Computed values

PBEsol gives Cl occupying a Cu site at the coincidence-site-lattice Σ5 (310)[001] symmetric tilt boundary in θ-CuAl2 (Γ = 1/0.91 atoms/nm²) (remark: not checked against measurements; the solute relaxes over 1 Å off that site) a segregation energy from its most stable form, off the lattice sites beside an empty Cu site, in bulk CuAl2 (negative if bound) (most stable site) of -0.82 eV.